DFT results

r²SCAN+rVV10 predicts that IrInBr6 [C2, #5] has a 5s orbital population per In atom (occupied states) of 1.0, a band center ε_5s − E_VBM of occupied In states of -6.28 eV, a 5p orbital population per In atom (occupied states) of 1.5, a 5d orbital population per Ir atom (occupied states) of 7.6, a band center ε_5d − E_VBM of occupied Ir states of -2.23 eV and a 4p orbital population per Br atom (occupied states) of 5.2.
r²SCAN+rVV10 predicts that La4N2Se3 [C2/m, #12] has a 5d orbital population per La atom (occupied states) of 1.7, a band center ε_5d − E_VBM of occupied La states of -2.09 eV, a 4f orbital population per La atom (occupied states) of 0.2, a band center ε_4f − E_VBM of occupied La states of -0.99 eV, a 2p orbital population per N atom (occupied states) of 3.8 and a band center ε_2p − E_VBM of occupied N states of -1.02 eV.
r²SCAN+U gives vanadium(III) fluoride [C2/c, #15] a 3d orbital population per V atom (occupied states) of 2.9, a band center ε_3d − E_VBM of occupied V states of -2.63 eV, a 2p orbital population per F atom (occupied states) of 5.6 and a band center ε_2p − E_VBM of occupied F states of -5.16 eV.
DFT-r2SCAN gives ZnMn4SiC2 [P-6m2, #187] a 2p orbital population per C atom (occupied states) of 3.4 and an EF-referenced center of mass of the occupied C 2p partial DOS of -5.39 eV.
DFT-r2SCAN gives AmLa4N5 [I4, #79] a 5d orbital population per La atom (occupied states) of 1.4, an EF-referenced center of mass of the occupied La 5d partial DOS of -2.21 eV, a 4f orbital population per La atom (occupied states) of 0.2, an EF-referenced center of mass of the occupied La 4f partial DOS of -1.81 eV, a 6d orbital population per Am atom (occupied states) of 1.5 and an EF-referenced center of mass of the occupied Am 6d partial DOS of -2.26 eV.
DFT-r2SCAN gives La3CO2 [Fddd, #70] a 2p orbital population per O atom (occupied states) of 4.8 and an EF-referenced center of mass of the occupied O 2p partial DOS of -4.62 eV.
DFT-r2SCAN gives Y2RuPt3Ge4 [P-4m2] a 4s orbital population per Ge atom (occupied states) of 1.4, an EF-referenced center of mass of the occupied Ge 4s partial DOS of -9.53 eV, a 4p orbital population per Ge atom (occupied states) of 2.9 and an EF-referenced center of mass of the occupied Ge 4p partial DOS of -4.18 eV.
DFT-r2SCAN gives Ga2Ni2MgY [P-3m1, #164] a 4p orbital population per Ga atom (occupied states) of 2.8 and an EF-referenced center of mass of the occupied Ga 4p partial DOS of -2.71 eV.
DFT-r2SCAN predicts that Nb4Fe2In5 [P2/m] has a 5p orbital population per In atom (occupied states) of 2.2 and an EF-referenced center of mass of the occupied In 5p partial DOS of -3.45 eV.
r²SCAN+rVV10 gives SnBiSe2I [P2_1/m, #11] a 4p orbital population per Se atom (occupied states) of 4.5, a band center ε_4p − E_VBM of occupied Se states of -2.24 eV, a 5p orbital population per I atom (occupied states) of 5.3 and a band center ε_5p − E_VBM of occupied I states of -1.76 eV.
DFT-r2SCAN predicts that FeY6Ge2 [P-62m, #189] has a 4p orbital population per Ge atom (occupied states) of 3.3 and an EF-referenced center of mass of the occupied Ge 4p partial DOS of -2.02 eV.
r²SCAN+rVV10 gives manganese(II) telluride [F-43m, #216] a 3d orbital population per Mn atom (occupied states) of 5.4, a band center ε_3d − E_VBM of occupied Mn states of -2.65 eV, a 5s orbital population per Te atom (occupied states) of 1.8, a band center ε_5s − E_VBM of occupied Te states of -10.45 eV, a 5p orbital population per Te atom (occupied states) of 5.0 and a band center ε_5p − E_VBM of occupied Te states of -1.99 eV.
DFT-r2SCAN gives Al15Ni3Ge4 [Im-3m, #229] a 3d orbital population per Ni atom (occupied states) of 8.9, an EF-referenced center of mass of the occupied Ni 3d partial DOS of -2.73 eV, a 3p orbital population per Al atom (occupied states) of 2.0, an EF-referenced center of mass of the occupied Al 3p partial DOS of -3.94 eV, a 4s orbital population per Ge atom (occupied states) of 1.3 and an EF-referenced center of mass of the occupied Ge 4s partial DOS of -8.29 eV.
DFT-r2SCAN gives TcNa5O6 [C2/m, #12] a 4d orbital population per Tc atom (occupied states) of 4.2, a band center ε_4d − E_VBM of occupied Tc states of -4.40 eV, a 2p orbital population per O atom (occupied states) of 5.0 and a band center ε_2p − E_VBM of occupied O states of -1.55 eV.
r²SCAN+rVV10 predicts that Hg5Sb2Br5 [P-1, #2] has a 4p orbital population per Br atom (occupied states) of 5.5 and an EF-referenced center of mass of the occupied Br 4p partial DOS of -2.96 eV.
r²SCAN+rVV10 gives BaCs2Cl4 [Pbam, #55] a 5p orbital population per Cs atom (occupied states) of 6.0, a band center ε_5p − E_VBM of occupied Cs states of -5.68 eV, a 5p orbital population per Ba atom (occupied states) of 6.0, a band center ε_5p − E_VBM of occupied Ba states of -10.15 eV, a 3p orbital population per Cl atom (occupied states) of 5.8 and a band center ε_3p − E_VBM of occupied Cl states of -0.51 eV.
r²SCAN+rVV10 predicts that ordered TlI0.75Br0.25 [P2/c, #13] has a 6s orbital population per Tl atom (occupied states) of 2.0, a band center ε_6s − E_VBM of occupied Tl states of -4.21 eV, a 6p orbital population per Tl atom (occupied states) of 0.9, a 5p orbital population per I atom (occupied states) of 5.2, a band center ε_5p − E_VBM of occupied I states of -1.73 eV and a 4p orbital population per Br atom (occupied states) of 5.4.
r²SCAN+rVV10 gives C14H12CuN4O4 [P21/c] a 2p orbital population per N atom (occupied states) of 3.3, a band center ε_2p − E_VBM of occupied N states of -5.82 eV, a 1s orbital population per H atom (occupied states) of 0.7 and a band center ε_1s − E_VBM of occupied H states of -7.00 eV.
DFT-r2SCAN gives Ni5LaP2 [Immm, #71] a 3p orbital population per P atom (occupied states) of 3.8 and an EF-referenced center of mass of the occupied P 3p partial DOS of -5.25 eV.
DFT-r2SCAN predicts that InVO4 [Pnc2] has a 5s orbital population per In atom (occupied states) of 0.5, a band center ε_5s − E_VBM of occupied In states of -5.00 eV, a 5p orbital population per In atom (occupied states) of 0.6, a band center ε_5p − E_VBM of occupied In states of -3.46 eV, a 3d orbital population per V atom (occupied states) of 2.9 and a band center ε_3d − E_VBM of occupied V states of -3.34 eV.
DFT-r2SCAN predicts that Ru3La2Ge [R-3m, #166] has a 4s orbital population per Ge atom (occupied states) of 1.3, an EF-referenced center of mass of the occupied Ge 4s partial DOS of -9.27 eV, a 4p orbital population per Ge atom (occupied states) of 2.7 and an EF-referenced center of mass of the occupied Ge 4p partial DOS of -3.37 eV.
DFT-r2SCAN predicts that In5Sb [P-62m, #189] has a 5p orbital population per Sb atom (occupied states) of 3.1 and an EF-referenced center of mass of the occupied Sb 5p partial DOS of -2.92 eV.
DFT-r2SCAN predicts that Sn3La10Te3 [P-62m, #189] has a 5d orbital population per La atom (occupied states) of 2.2, an EF-referenced center of mass of the occupied La 5d partial DOS of -1.58 eV, a 4f orbital population per La atom (occupied states) of 0.1, an EF-referenced center of mass of the occupied La 4f partial DOS of -1.40 eV, a 5s orbital population per Sn atom (occupied states) of 1.3 and an EF-referenced center of mass of the occupied Sn 5s partial DOS of -7.03 eV.
r²SCAN+rVV10 predicts that Au2Rb6OF [R-3m, #166] has a 2p orbital population per F atom (occupied states) of 5.7 and an EF-referenced center of mass of the occupied F 2p partial DOS of -5.71 eV.